formula & symmetry & theory & theoretical band gap [eV] \\
\hline
Cs3NpSb2Te6 & C2/m & r2SCAN+rVV10 & 1.4 \\
Ba2Rh2Sn2N & C2/m & r2SCAN meta-GGA & 0.0 \\
La6P2SeS3 & C2/m & HSE06 hybrid DFT & 0.0 \\
Ir2InAl & P4/mmm & r2SCAN meta-GGA & 0.0 \\
LaCuSnSe2S & Cmcm & HSE06 hybrid DFT & 1.8 \\
C2H18MnN2O12S2 & P-1 & r2SCAN+U+rVV10 & 4.7 \\
AgAuO2 & Pmna & HSE06 hybrid DFT & 1.5 \\
BaSr2CaCl8 & Pmmm & HSE06 hybrid DFT & 6.6 \\